Q: What does BEEF-vdW give for a Ti<sub>3</sub>Ru(110) slab [Fm-3m] (6.6 Å thick film)?
A: The theoretical bandgap is 0.0 eV.

Task: estimate the HSE06 result for a GaAl<sub>3</sub>P<sub>2</sub>Sb<sub>2</sub>(010) slab [Cm] (10.3 Å thick film).
Answer: theoretical bandgap 1.4 eV

Q: What does GW (G0W0@r2SCAN) give for ordered Al<sub>2</sub>Te<sub>2.5</sub>S<sub>0.5</sub> [Cm]?
A: The theoretical bandgap is 2.7 eV.

Q: What does r2SCAN give for BaIn4Bi2 [P42/mnm]?
A: The theoretical bandgap is 0.0 eV.

Q: What does HSE06 give for Sr<sub>2</sub>Rh<sub>3</sub>Sb<sub>4</sub> [Fmmm]?
A: The theoretical bandgap is 0.0 eV.

Q: What does GW (G0W0@HSE06) give for In<sub>3</sub>AlGa<sub>2</sub>As<sub>3</sub>Sb<sub>3</sub> [P31m]?
A: The theoretical bandgap is 0.6 eV.

Task: estimate the HSEsol+SOC result for LaOs<sub>2</sub>Ga<sub>2</sub>C [P4/mmm].
Answer: theoretical bandgap 0.0 eV

Q: What does r2SCAN give for Nb<sub>3</sub>S [Pm-3n]?
A: The theoretical bandgap is 0.0 eV.